First-principles data

HSE06 ΔSCF on r²SCAN geometries run on amorphous InGaZnO4 generated with a cooling rate of 270 K/ps, O atom (neighbours Ga at 1.78 Å (which has 4 O), Zn at 1.93 Å (5 O), In at 2.16 Å (5 O); 2.53 Å from the defect) at interstitial H (charge -1; as H on metal; nearest metals Zn at 1.7 Å, In at 1.8 Å, Ga at 3.0 Å, Zn at 3.0 Å and Ga at 3.5 Å) (remark: not checked against measurements; a learned potential made the glass; usually not the lowest form at this charge; without the cell's charged background, about 0.2 eV higher per unit of positive charge) finished: ΔBE(O 1s) relative to the O mean in the defect-free film = -0.27 eV
HSE06 ΔSCF on r²SCAN+rVV10 geometries run on OH-terminated α-cristobalite SiO2(101) bearing 4.9 single Si–OH groups per square nanometer, O atom (in C4H11O3Si; bonded to C and Si; accepting an H bond from O) of the adsorbed product of the step O-Si(OEt)3* + H2O → O-Si(OH)(OEt)2* + EtOH (earlier: Si(OEt)4 binds at O-H and loses OEt as EtOH), adsorbed at a surface density of 0.61 × 10¹⁴ per cm² (remark: not checked against measurements; the product may have lower forms) finished: O 1s core-level shift (CLS) referenced to O bonded to C and Si in gas-phase tetraethoxysilane = 0.64 eV
PBEsol ΔSCF on r²SCAN+rVV10 geometries run on hydroxylated monoclinic HfO2(-111) surface (2.3 terminal OH/nm², 2.3 bridging OH/nm²), O atom (in C5HF6O2; bonded to C, and to Hf of the surface; one of 2 alike) of reacted hexafluoroacetylacetone (enol) (split into C5HF6O2 (on Hf) and H (on O)), adsorbed at a surface density of 0.76 × 10¹⁴ per cm² (remark: not checked against measurements; other products may be lower) finished: core-level O 1s binding-energy shift (relative to O bonded to C in gaseous Hhfac) = -1.73 eV
PBEsol ΔSCF on r²SCAN+rVV10 geometries run on bare Si(100), with buckled dimers (p(2×2)), O atom (bonded to H and C, and to Si of the surface) of intact adsorbed EtOH, coverage 0.85 per nm² (remark: not checked against measurements) finished: core-level O 1s binding-energy shift (relative to O bonded to H and C in gaseous EtOH) = 0.95 eV
LAK ΔSCF on r²SCAN geometries run on amorphous In-Ga-Zn oxide (In:Ga:Zn = 1:3:6), O atom (neighbours Ga at 1.82 Å (which has 4 O), Zn at 1.98 Å (4 O), Zn at 2.16 Å (4 O), Zn at 2.19 Å (5 O); 2.8 Å from the defect) at an O vacancy holding one H (charge +1; as H on metal; the missing O was bonded to 2 Ga and 2 Zn; nearest metals Ga at 1.9 Å, Zn at 2.1 Å, Zn at 2.5 Å, Ga at 3.0 Å and Zn at 3.1 Å) (remark: not checked against measurements; a learned potential made the glass; without the cell's charged background, about 0.2 eV higher per unit of positive charge) finished: ΔBE(O 1s) relative to the O mean in the defect-free film = -0.24 eV